Calculations on a near-interface oxygen interstitial in a-HfO2/ML-WS2 (0.1 Å into the monolayer WS2 from interface 1, bonded to 1 S at charge 0, bonded to 1 H + 1 Hf at charge -2) with HISS (remark: one site in one model; a metastable level in HSE06; the same calculation in HSE06 missed its lab check) yield a (0/-1) charge transition level above the VBM of monolayer WS2 of 2.01 eV.